ilmenite-type CaSnO3, -2% uniaxial strain along [11-20] | r²SCAN (remark: without LO-TO splitting) | highest zone-center phonon frequency: 629 cm⁻¹
YNiB2 (space group Amm2), +2.25% uniaxial strain along [100], other dimensions held | LDA | density of states within about 0.2 eV of the Fermi level: 0.638 states/eV per atom | mean Fermi velocity: 2.586 10⁵ m/s